1. wurtzite InN in P63mc, Y on In's site, neutral, 1e20 defects/cm³: PBEsol (partly with r²SCAN force constants) + T-matrix and Boltzmann transport (remark: the same calculation in r2SCAN missed its lab check; the host's gap nearly or wholly closes in this functional) 300 K lattice thermal conductivity k$_{⊥c}$ 83.0 W/m·K, κ$_{ph}$(300 K) along c 84.9 W/m·K
2. amorphous In-Zn oxide (In:Zn = 1:1), In atom (bonded to 6 O; 3.60 Å from the defect) at an O vacancy holding one H (charge +1; as H on metal; the missing O was bonded to 3 In and 1 Zn; nearest metals Zn at 1.8 Å, In at 2.2 Å, In at 2.3 Å, In at 2.8 Å and In at 2.9 Å): LAK on r²SCAN geometries (remark: such values missed their lab check, which had only other elements; a learned potential made the glass) C_Q(¹¹⁵In) 229 MHz
3. a-La$_2$Hf$_2$O$_7$, reaction La-O + NH3 → La-NH2 + H-O of one molecule with one La-O bond, at one 2.55 Å bond picked as typical, with the attacked La bonded to 8 O, and the leaving O to 1 Hf and 3 La at angles of 90°, 102° and 103° to the bond, in the product: r²SCAN+rVV10 (remark: a learned potential made the glass; other bonds change too) Bader charge on the attacked La atom 2.14 e, Bader charge q(O) of the leaving atom -1.33 e, Bader effective charge of the N atom originating from the molecule -1.55 e, partial charge (Bader) on the transferred H 0.61 e
4. F diffusion into the Al-terminated θ-CuAl$_2$(001) surface, the most weakly bound atom of an adsorbed layer of 9.6 F atoms/nm² (7 per cell), with the others left on the surface, from its most stable site up to 2.15 Å deep to that 2.15 to 5 Å deep: r²SCAN+rVV10 on rescaled rev-vdW-DF2 geometries (remark: not checked against measurements; the layer reconstructs the surface, and other reconstructions may be lower; a whole plane shifted sideways, so it may depend on the slab's size; metastable, as a structure with a displaced host atom lies lower; a lower minimum on the outer side makes the barrier from there higher; the saddle leads to a state with a displaced host atom) energy barrier for the entire pathway, neglecting zero-point vibrational energy 0.75 eV
5. a-In–Ga–Zn–O with cation ratio In:Ga:Zn = 2:3:1, Ga atom (neighbours O at 1.84, 1.89 and 1.90 Å; H at 1.62 Å; nearest metal Ga at 3.01 Å; 1.62 Å from the defect) at an O vacancy holding two H (charge +2; as one H on metal and a hydroxyl; the missing O was bonded to 1 In, 2 Ga and 1 Zn; nearest metals Ga at 1.8 Å, Ga at 2.3 Å, In at 2.4 Å, Zn at 2.8 Å and Ga at 3.4 Å): HSE06 on r²SCAN geometries (remark: such values missed their lab check; a learned potential made the glass; the sign means little, as η is near 1) quadrupole interaction constant C_Q of the ⁷¹Ga nucleus 13.1 MHz, quadrupolar asymmetry parameter η$_Q$ 0.91
6. an adatom of H on free-standing monolayer WSe2 (2H) under 2% biaxial compression: rev-vdW-DF2 stable charge state at midgap Fermi level 0.00 e
7. formation of In(SiHClCH$_3$)(CH$_3$)$_2$ from In(CH$_3$)$_3$ and SiHCl via gas-phase insertion: PBE0-D3(BJ)//ωB97X-D3(BJ) ΔH of reaction at 298 K -252.5 kJ mol⁻¹
8. a-In–Ga–Zn–O with cation ratio In:Ga:Zn = 1:3:6, In atom (bonded to 5 O; 3.44 Å from the defect) at an O vacancy holding two H (charge +2; as one H on metal and a hydroxyl; the missing O was bonded to 1 Ga and 3 Zn; nearest metals Ga at 1.6 Å, Zn at 2.1 Å, Zn at 2.1 Å, Zn at 2.6 Å and In at 3.4 Å): r²SCAN (remark: not checked against measurements; a learned potential made the glass; without the cell's charged background, about 0.2 eV higher per unit of positive charge; with the core hole its sign may differ) initial-state In 1s core-level binding energy shift relative to the In average in the defect-free film -0.11 eV, In 1s binding energy shift in the initial-state approximation, relative to the same atom without the defect -0.06 eV
9. AlCpCl2* → AlCpCl* + Cl* on the Al/Rh-terminated RhAl(110) surface: harmonic transition-state theory on rev-vdW-DF2 (remark: this method missed its lab check on barriers; an adsorbate's ring lies on the surface, and has nearly left its metal) base-10 logarithm of the forward reaction rate constant in s⁻¹ at 200 °C 10.1, base-10 logarithm of the forward reaction rate constant in s⁻¹ at 300 °C 10.5, base-10 logarithm of the forward reaction rate constant in s⁻¹ at 400 °C 10.8, log10 of the reverse reaction rate per site in s⁻¹ at unit coverages and 300 °C 9.6
10. amorphous In-Ga oxide (In:Ga = 1:5), O atom (bonded to 3 Ga; 2.51 Å from the defect) at an O vacancy holding two H (charge +2; as one H on metal and a hydroxyl; the missing O was bonded to 1 In and 2 Ga; nearest metals Ga at 1.8 Å, Ga at 1.9 Å, In at 2.3 Å, Ga at 3.1 Å and Ga at 3.3 Å): r²SCAN (remark: such values missed their lab check; a learned potential made the glass) ¹⁷O NMR quadrupolar coupling parameter C_Q 3.60 MHz, quadrupolar asymmetry parameter η$_Q$ 0.40
11. hydroxylated wurtzite ZnO(10-10), with 3.0 terminal OH, 3.0 bridging OH and 3.0 H2O per nm², C atom (in C4H12NSi; bonded to 3 H and C; one of 2 alike) of the adsorbed product of the step O-H* + SiH2(NEt2)2 → O-SiH2(NEt2)* + HNEt2, coverage 0.75 per nm²: r²SCAN ΔSCF on r²SCAN+rVV10 geometries (remark: its lab check passed, but had no case like this; the product may have lower forms) C 1s binding energy (referenced to the vacuum level of the adsorbate-free surface, calibrated to one measured line) 289.40 eV
12. thermal ALD of W on W(110) from W(C6H6)2, then N2O, doses: 10 Pa for 2 s then 100 Pa for 10 s, with 5 s purges: a mean-field microkinetic model on r²SCAN+rVV10//rev-vdW-DF2 (worse than guessing on published processes) (remark: this model missed its lab check; the model has no sink for the precursor's carbon, so any that stays limits growth; saturation is unsure, as dense layers rebuild the surface; no growth of W, with solid W17O47 favoured; that may be false, as this functional puts deposition too far uphill; the lack of growth may be false, as a ligand can't leave in the model) net growth per cycle of tungsten at a deposition temperature of 200 °C 0.00 atoms/nm², net growth per cycle of tungsten at a deposition temperature of 300 °C 0.00 atoms/nm², net growth per cycle of tungsten at a deposition temperature of 400 °C 0.00 atoms/nm²
13. dissociation of MoO$_2$* into MoO* and O* on the Si-terminated Mo$_3$Si(110) surface precovered with 14.8 Si atoms/nm², 1.35 nm² cell: r²SCAN+rVV10//rev-vdW-DF2 (remark: the same calculation in rev-vdW-DF2 missed its lab check on clean surfaces' barriers; the surface itself rearranges; a ligand has nearly left the adsorbed molecule; the layer has a lower arrangement that the search missed; the saddle has no imaginary mode on a rigid slab; a lower path, on which other bonds change too, may exist; the barrier may be too low, as DFT didn't follow the whole path) forward activation barrier from the adsorbed reactant 0.47 eV
14. cubic metallic rhodium in No. 225, unsupported 3.95-nm-thick nanosheet with (111) faces, made, 18 atomic layers, 300 K, current along [10-1]: RPBE on rescaled r²SCAN geometries (remark: not checked against measurements; functionals differ widely on its moments) width-normalized ballistic conductance 92.5 G₀/nm, ballistic conductance per unit cross-sectional area 1.79 ×10¹⁵ S/m², ratio of ballistic conductance per cross-sectional area to that of the bulk 0.792, electrical conductivity normalized to the bulk value for the same constant relaxation time 0.660
15. B substituting for Si at the coincidence interface of tetragonal MoSi2(110) with N-terminated TiN(111), one solute atom per 0.71 nm², matched at 4:9 surface cells, rotated by 0.1°, TiN strained by 0.9% and 0.6%: PBEsol (remark: the same calculation in r2SCAN missed its lab check; an idealized interface, with no sites tried inside the TiN; the fracture surfaces are metastable) effect of solute on work of separation, per solute atom, Rice-Wang (positive = cohesion-enhancing, negative = embrittling), MoSi$_2$-side fracture surface carrying the solute -0.19 eV
16. V_O defect in the interface region of a-Al$_2$O$_3$ on a-SiO$_2$, 1.2 Å into the amorphous Al2O3 from interface 1: TASK (remark: one site in one model; a metastable level in HSE06; includes a wider rearrangement of the stack; an unsure charge correction; a lower structure may be missing; the same calculation in HSE06 missed its lab check) E(+2/+1) − E$_V$, with E$_V$ of amorphous Al$_2$O$_3$ 4.00 eV
17. wurtzite aluminium nitride, selenium replacing nitrogen, net spin 0 μB at charge +1 and 1 μB at charge 0: r²SCAN (remark: from an extrapolated curve; such barriers missed their lab check, and real ones can be far lower) electron capture barrier E$_b$ (classical, CCD, initial charge state q = +1) 0.17 eV, Marcus barrier for conduction-band electron capture by the +1 charge state 0.17 eV, Marcus-theory energy barrier to hole capture, initial charge 0 2.09 eV
18. shorted Hf$_{0.5}$Zr$_{0.5}$O$_2$-based FeCAP (Pca21 phase, (111) orientation) with Rh(111) electrodes, 6 cation planes thick, ordered alloy, fcc Rh strained to fit the film, abrupt single-domain model, polarization counted from cubic fluorite, with 1/2 O removed and 1/2 N added for each outermost cation at its top interface, polarized away from the top interface: RPBE on r²SCAN+rVV10 geometries (remark: not checked against measurements; includes any change in the interface's reconstruction) energy change from the stoichiometric interface (relative to O2 and N2 at 0 K, uncorrected) 2.49 eV per O replaced
19. the gas-phase ion-pair formation e⁻ + LaCl3(NMe3) → LaCl3⁻ + NMe3⁺ + e⁻: r²SCAN-D4//ωB97X-D3(BJ) (remark: not checked against measurements) thermodynamic threshold energy at 0 K 7.41 eV
20. interstitial carbon beneath the stepped Ru(10$\bar{1}$5) surface, 1.0 C atoms/nm², most stable site 2.15 to 4.3 Å deep: rev-vdW-DF2 maximum relaxation distance of any host atom 0.14 angstrom, host deformation energy 0.78 eV
21. bare Ta(110), surface Ta atom (bonded to 10 Ta, and to B and Cl of the adsorbate; 0.1 Å above the adsorbate-free surface's top heavy atom; Ta-Ta 2.77 to 3.38 Å, Ta-adsorbate B 2.59 Å, Ta-adsorbate Cl 2.66 Å) beside reacted BCl3 (split into BCl (on Ta) and 2 × Cl (on Ta)), coverage 0.81 per nm²: PBEsol ΔSCF on r²SCAN+rVV10 geometries (remark: its lab check passed, but had no case like this; other products may be lower) Ta 4f7/2 binding energy (referenced to the Fermi level, calibrated to one measured line) 22.11 eV, XPS chemical shift of Ta 4f7/2 from the substrate component 0.54 eV
22. sapphire (aluminium oxide), zinc–hydrogen defect pair (Zn$_{\mathrm{Al}}$–H$_{\mathrm{i}}$), net spin 1 μB at charge +1 and 0 μB at charge 0: DD-r²SCAN (remark: the carrier changes its orbital on the way; such barriers missed their lab check, and real ones can be far lower) Marcus-theory energy barrier to hole capture, initial charge 0 0.00 eV
23. Co(CH$_3$C(O)CC(CH$_3$)O)(acac)* → Co(acac)* + CH$_3$C(O)CC(CH$_3$)O* on the Co/Si-terminated CoSi$_2$(110) surface, acac: acetylacetonate: r²SCAN+rVV10//rev-vdW-DF2 (remark: the same calculation in rev-vdW-DF2 missed its lab check; the barrier may be too low, as DFT didn't follow the whole path; the barrier may be far too high, as the path may not begin at the reactant's lowest pose) forward activation barrier from the adsorbed reactant 0.35 eV
24. c-boron monophosphide, potassium interstitial defect: r²SCAN with HSE06 band edges (remark: a lower state may be missing; a further charge may be stable) highest stable charge state 1 e, lower limit of the stable charge states 0.00 e